First-principles data

Q: What does MS2 give for zinc blende mercuric telluride (remark: doubtful: it includes the strain energy of another functional's geometry)?
A: The ΔH<sub>f</sub> is -0.2 eV atom⁻¹.
Experiment gives HgTe (F-43m) a formation enthalpy of -7.6 kcal/mol (298 K).

Q: What does PBEsol give for a neutral Zr vacancy defect (VZr) (site 2 of 2) in a sheet of Zr<sub>3</sub>S<sub>4</sub>Se<sub>2</sub> (27-atom supercell) (remark: doubtful: the moment doesn't fit the electron count, so bands are partly filled on this k-mesh)?
A: The total spin moment per cell is 1.5 μ_B and the largest local spin magnetic moment μ<sub>spin</sub> is 0.362 μ_B.

Task: estimate the PBE result for HfCaO<sub>2</sub>F<sub>2</sub> (No. 160).
Answer: calculated direct band gap 4.637 eV

Task: estimate the RPBE result for CdZn<sub>2</sub>Sb<sub>2</sub>P<sub>4</sub> (No. 111).
Answer: average volume per atom 26 Å3/atom

Q: What does r2SCAN+rVV10 give for the (10-10) face of nickeline (nickel monoarsenide) (No. 194) (9.5 Å thin film) (remark: doubtful: it includes the strain energy of another functional's geometry)?
A: The specific surface energy is 1.2 J m-2.

Task: estimate the PBEsol result for Al<sub>2</sub>AsSb(11-20) (No. 160) (8.5 Å thin film) (remark: doubtful: it includes the strain energy of another functional's geometry).
Answer: specific surface energy 0.6 J m-2

Task: estimate the PBE result for the (1 1 1) face of blue gold (In<sub>2</sub>Au) (3.8 Å thin film) (remark: doubtful).
Answer: DOS near E<sub>F</sub> (about ±0.2 eV) 0.423 states/eV per atom

Q: What does r2SCAN give for gamma-lithium metaaluminate?
A: The electron band mass is 0.49 m_0.

Task: estimate the RPBE result for the (11-20) surface of hexagonal-diamond Ge (P63/mmc) (16.2 Å film, hydrogen-capped).
Answer: IP 4.1 eV

Q: What does r2SCAN give for a 2D sheet of HfSnO<sub>3</sub> (No. 148) (1 ML)?
A: The calculated direct band gap is 4.261 eV.

Q: What does PBE give for Cd<sub>3</sub>ZnS<sub>3</sub>Se (No. 38)?
A: The average volume per atom is 25 Å3/atom.

Task: estimate the PET-MAD-S 1.6 (machine-learned potential) result for Sc<sub>3</sub>Y<sub>2</sub>N<sub>5</sub> (No. 12).
Answer: average volume per atom 13 Å3/atom